Compound	Space group	Case	Method	Result
Sr2TiO(PO4)2	Cc	O_i	hybrid DFT (HSE06)	transition level above valence band (+2/+1) 1.09 eV; transition level below conduction band (+2/+1) 3.44 eV; transition level above valence band (+1/0) 1.57 eV; transition level below conduction band (+1/0) 2.97 eV; transition level above valence band (0/-2) 2.99 eV; transition level below conduction band (0/-2) 1.55 eV
monoclinic ZrO2	P21/c	W_Zr	hybrid DFT (HSE06)	net spin moment (charge +2) 0 μB; net spin moment (charge +1) 1 μB; net spin moment (charge 0) 2 μB; net spin moment (charge -1) 3 μB